Computed values

We ran r2SCAN with HSE06 band edges on an interstitial H atom in Hf2ON2 [P1, No. 1] and found that its transition level above valence band (+1/-1) is 2.11 eV and its transition level below conduction band (+1/-1) is 1.06 eV.
When Ag on the Tm site in TmAgSe2 [P2_12_12_1, No. 19] is calculated with r2SCAN with HSE06 band edges (remark: further charges may be stable; 4f levels left out), the transition level above valence band (-1/-2) is 0.21 eV and the transition level below conduction band (-1/-2) is 1.84 eV.
When the complex formed by a Hf vacancy and an interstitial H atom in hafnium(IV) silicate [I4_1/amd, No. 141] is calculated with hybrid DFT (HSE06) (remark: the host may rearrange around v_Hf–H_i(+2); the host may rearrange around v_Hf–H_i(+1)), the transition level above valence band (+2/+1) is 0.64 eV and the transition level below conduction band (+2/+1) is 6.60 eV.
We ran DD-RSH-CAM on a native N interstitial in rocksalt yttrium(III) nitride [Fm-3m, No. 225] and found that its transition level above valence band (0/-1) is 0.82 eV and its transition level below conduction band (0/-1) is 0.27 eV.
When Cd on Au's site in Au2(SeO3)2(SeO4) [Cmc21] is calculated with hybrid DFT (HSE06), the transition level above valence band (0/-1) is 1.01 eV and the transition level below conduction band (0/-1) is 1.66 eV.
When C substituting for N in calcium nitride fluoride [Fd-3m, No. 227] is calculated with r2SCAN with HSE06 band edges (remark: further charges may be stable), the transition level above valence band (+1/0) is 1.07 eV, the transition level below conduction band (+1/0) is 1.93 eV, the transition level above valence band (0/-1) is 2.10 eV and the transition level below conduction band (0/-1) is 0.90 eV.
We ran DD-RSH-CAM on O vacancy in Ba2GaNbO6 [Fm-3m] and found that its transition level above valence band (+2/+1) is 3.98 eV, its transition level below conduction band (+2/+1) is 1.86 eV, its transition level above valence band (+1/0) is 4.17 eV, its transition level below conduction band (+1/0) is 1.67 eV, its transition level above valence band (0/-1) is 4.50 eV and its transition level below conduction band (0/-1) is 1.34 eV.
When S on N's site in Zn4P6N12S [I-43m] is calculated with hybrid DFT (HSE06), the transition level above valence band (+1/-1) is 4.16 eV and the transition level below conduction band (+1/-1) is 1.67 eV.
We ran hybrid DFT (HSE06) on an O vacancy in Li4TaNb3O12 [R3, No. 146] (Wyck. 9b, frac. coords. 0.01 0.38 0.47) (remark: further charges may be stable) and found that its transition level above valence band (+2/+1) is 4.12 eV, its transition level below conduction band (+2/+1) is 1.00 eV, its transition level above valence band (+1/0) is 4.45 eV and its transition level below conduction band (+1/0) is 0.66 eV.
When a Ba vacancy in BaZn2(PO4)2 [P2_1/c, No. 14] is calculated with r2SCAN with HSE06 band edges (remark: further charges may be stable), the transition level above valence band (-1/-2) is 2.29 eV and the transition level below conduction band (-1/-2) is 3.83 eV.
We ran hybrid DFT (HSE06) on N substituting for O in PbTi2O6 [C2/m, No. 12] (crystallographic site 4i, (x, y, z) = (0.35, 0, 0.89)) and found that its transition level above valence band (+3/+2) is 1.21 eV and its transition level below conduction band (+3/+2) is 1.02 eV.
When Si on Al's site in InAlAs2 [R3m] is calculated with r2SCAN+rVV10 with HSE06 band edges, the transition level above valence band (+1/0) is 1.37 eV and the transition level below conduction band (+1/0) is 0.01 eV.
We ran r2SCAN with HSE06 band edges on a native O interstitial in cesium scandium double molybdate [P-3m1, No. 164] and found that its transition level above valence band (-1/-2) is 3.52 eV and its transition level below conduction band (-1/-2) is 1.69 eV.
When Al on Si's site in SrSiN2 [P21/c] is calculated with hybrid DFT (HSE06) (remark: further charges may be stable), the transition level above valence band (0/-1) is 0.32 eV and the transition level below conduction band (0/-1) is 3.76 eV.
We ran hybrid DFT (HSE06) on Mg on Ge's site in Mg2GeSe4 [Pnma] and found that its transition level above valence band (+2/0) is 0.72 eV, its transition level below conduction band (+2/0) is 1.71 eV, its transition level above valence band (0/-2) is 0.88 eV and its transition level below conduction band (0/-2) is 1.55 eV.
When a native O interstitial in Ba4PtTi2O10 [Cmce, No. 64] is calculated with r2SCAN with HSE06 band edges (remark: further charges may be stable), the transition level above valence band (0/-2) is 2.15 eV and the transition level below conduction band (0/-2) is 1.56 eV.
When the complex formed by Hf substituting for Al and Zn substituting for Al in sapphire (aluminum(III) oxide) is calculated with DFT (r2SCAN) (remark: Hf_Al–Zn_Al(-2) is lower with its parts further apart), the transition level above valence band (-1/-2) is 6.87 eV.
When a Se vacancy in MgZn7Se8 [F-43m, No. 216] (Wyckoff 16e, x = 0.63, y = 0.63, z = 0.63) is calculated with r2SCAN with HSE06 band edges (remark: further charges may be stable), the transition level above valence band (+2/0) is 1.54 eV and the transition level below conduction band (+2/0) is 0.95 eV.
We ran hybrid DFT (HSE06) on N on the O site in SrMgP3O2N5 [P2_1/c, No. 14] (Wyckoff 4e, x = 0.21, y = 0.09, z = 0.13) and found that its transition level above valence band (0/-1) is 0.99 eV and its transition level below conduction band (0/-1) is 4.63 eV.
We ran hybrid DFT (HSE06) on interstitial H in M'-YTaO4 [P2/c] and found that its transition level above valence band (+1/-1) is 4.16 eV and its transition level below conduction band (+1/-1) is 1.52 eV.
When the complex formed by As substituting for Si and N substituting for O in α-quartz silicon(IV) oxide is calculated with DFT (r2SCAN) (remark: the host may rearrange around As_Si–N_O(-2)), the transition level above valence band (0/-2) is 5.07 eV.
When a F vacancy in thorium nitride fluoride [R-3m, No. 166] is calculated with hybrid DFT (HSE06), the transition level above valence band (+1/0) is 2.10 eV, the transition level below conduction band (+1/0) is 1.18 eV, the transition level above valence band (0/-1) is 2.91 eV and the transition level below conduction band (0/-1) is 0.38 eV.
When Te on the Al site in silver aluminum ditelluride [I-42d, No. 122] is calculated with hybrid DFT (HSE06) (remark: further charges may be stable), the transition level above valence band (+1/0) is 0.59 eV, the transition level below conduction band (+1/0) is 1.52 eV, the transition level above valence band (0/-1) is 0.88 eV, the transition level below conduction band (0/-1) is 1.23 eV, the transition level above valence band (-1/-3) is 1.84 eV and the transition level below conduction band (-1/-3) is 0.27 eV.
We ran hybrid DFT (HSE06) on Li substituting for Cd in Cd4Te3Se [P-43m, No. 215] and found that its transition level above valence band (0/-1) is 0.08 eV and its transition level below conduction band (0/-1) is 1.36 eV.